DFT results

[r2SCAN+rVV10] tetragonal Ca5PoSe4 (space group #87): energy above hull = 36 meV/atom, cohesive energy = 4.59 eV/atom, density = 4.38 g/cm³, formation energy with spin-orbit coupling = -2.136 eV/atom
[DFT (r2SCAN)] monoclinic indium gallium aluminum sulfide (In2GaAlS6) (space group #15): field gradient Vzz (In) = 9.59 ×10²¹ V/m², field gradient's asymmetry (In) = 0.13, quadrupole coupling size (In) = 179 MHz, highest NQR line (In) = 29.8 MHz, field gradient Vzz (Ga) = -2.64 ×10²¹ V/m², field gradient's asymmetry (Ga) = 0.22
[r2SCAN shifted to the HSE06 gap] monoclinic calcium triphosphide (space group #12): refractive index at long wavelengths = 3.20, electronic permittivity = 10.3, refractive index at 589 nm = 3.87, birefringence at long wavelengths = 0.209, birefringence at 589 nm = 0.637, onset of direct absorption at 1 per μm = 1.33 eV
[r2SCAN+rVV10] monoclinic C16H10CrO6S (space group #11): quadrupole coupling size (S) = 29.5 MHz, highest NQR line (S) = 16.2 MHz
[DFT (r2SCAN)] Sr2AuIn5 (space group Cmcm): width of hyperbolic range = 0.00 eV, mean interband ε2 from 800 to 2500 nm = 44
[r2SCAN shifted to the HSE06 gap] monoclinic potassium lanthanum osmium oxide (KLa2OsO6) (space group #14): onset of direct absorption at 1 per μm = 2.93 eV, computed onset above band gap = 0.12 eV, onset of direct absorption at 10 per μm = 3.09 eV, direct absorption at 589 nm = 0.00 per μm, efficiency of an ideal solar cell 0.5 μm thick by direct absorption = 4.0 %
[r2SCAN+U+rVV10] hexagonal manganese dioxide (space group #186): electron mass (in the ab plane) = 0.82 m_e, electron mass (along c) = 1.4 m_e
[DFT (r2SCAN)] hexagonal uranium aluminum carbide (UAl3C3) (space group #194): sizes of spin moments (with spin-orbit coupling, U) = 1.79 μB